Within r2SCAN+U, CaScPu2O8 (P2) is found to have an average QTAIM charge of Ca of 1.62 e, an average QTAIM charge of Sc of 2.16 e, an average QTAIM charge of Pu of 2.66 e and an average QTAIM charge of O of -1.14 e. Within r²SCAN, TiW4 (C2/m) is found to have an average QTAIM charge of Ti of 1.21 e and an average QTAIM charge of W of -0.30 e. Na2Ag2CaBr6 (C2/m) was studied in r2SCAN+rVV10, where its average QTAIM charge of Na equals 0.87 e, its average QTAIM charge of Ag equals 0.54 e, its average QTAIM charge of Ca equals 1.56 e and its average QTAIM charge of Br equals -0.73 e. ZnPaF6 (Fm-3m) was studied in r²SCAN, where its average QTAIM charge of Zn equals 1.57 e, its average QTAIM charge of Pa equals 2.94 e and its average QTAIM charge of F equals -0.75 e. C18H16N4O (C2/c) was studied in r2SCAN+rVV10, where its average QTAIM charge of C equals 0.22 e, its average QTAIM charge of H equals 0.16 e, its average QTAIM charge of O equals -1.28 e and its average QTAIM charge of N equals -1.33 e. Within r²SCAN, V3Rh5 (Amm2) is found to have an average QTAIM charge of V of 1.11 e and an average QTAIM charge of Rh of -0.67 e. Ac2ZnCoO6 (R-3) was studied in r2SCAN+U, where its average QTAIM charge of Zn equals 1.41 e, its average QTAIM charge of Co equals 1.65 e, its average QTAIM charge of Ac equals 2.29 e and its average QTAIM charge of O equals -1.27 e. Within r2SCAN+rVV10, Y3P (Pnma) is found to have an average QTAIM charge of Y of 0.74 e and an average QTAIM charge of P of -2.21 e. DyH2I (R-3m) was studied in r2SCAN+rVV10, where its average QTAIM charge of Dy equals 1.87 e, its average QTAIM charge of H equals -0.64 e and its average QTAIM charge of I equals -0.59 e. Ba2La4As3O2 (I4/mmm) was studied in r2SCAN+rVV10, where its average QTAIM charge of Ba equals 1.31 e, its average QTAIM charge of La equals 1.47 e, its average QTAIM charge of As equals -1.88 e and its average QTAIM charge of O equals -1.43 e. SrLaON (Pmma) was studied in r²SCAN, where its average QTAIM charge of Sr equals 1.49 e, its average QTAIM charge of La equals 1.84 e, its average QTAIM charge of O equals -1.48 e and its average QTAIM charge of N equals -1.85 e. CsTl2CuBr5 (I422) was studied in r2SCAN+U+rVV10, where its average QTAIM charge of Cs equals 0.84 e, its average QTAIM charge of Tl equals 0.72 e, its average QTAIM charge of Cu equals 0.73 e and its average QTAIM charge of Br equals -0.60 e.